DFT results

| formula | symmetry | case | functional | remark | result |
|---|---|---|---|---|---|
| orthorhombic Ge₃C₂ | Imm2 | - | r2SCAN+SOC | doubtful: it includes the strain energy of another functional's geometry | formation energy per atom 0.46 eV per atom |
| cubic TaNiAgAl | F4̄3m | - | MS2 | - | average DOS within approximately ±0.4 eV of the Fermi level 0.491 states/eV per atom |
| CuHgSI | Pna21 | neutral Cu-on-S antisite, 32-atom cell | DD-RSH-CAM | doubtful | calculated largest energy gap near the Fermi level 0.772 eV |
| CuSe2 | P63/mmc | (11-20) surface, 9.5 Å film | r2SCAN+rVV10 | - | surface energy per unit area 0.54 J m-2 |
| cubic TaMn₂Ge | Fm3̄m | (110) facet, 8.3 Å film | r2SCAN+rVV10 | - | surface energy per unit area 1.84 J m-2 |
| rhombohedral H₄MnAs₃NS₆ | R3 | - | r2SCAN+rVV10 | - | largest single-site spin moment (m_max) 4.439 Bohr magnetons |
| K2Pb2Ge2O7 | P-3 | - | r²SCAN | - | stiffness matrix element C44 18.70 GPa; Poisson's ratio (Hill) 0.268; speed of sound (longitudinal, polycrystalline) 3.810 km s⁻¹; polycrystalline shear wave velocity 2.144 km s⁻¹; ΘD (elastic) 272.6 K |
| martensitic NbCo₂Sn | - | - | HSE06 | - | average DOS within approximately ±0.4 eV of the Fermi level 0.302 states/eV per atom; spin polarization P close to the Fermi level 83.23 %; largest single-site spin moment (m_max) 1.592 Bohr magnetons |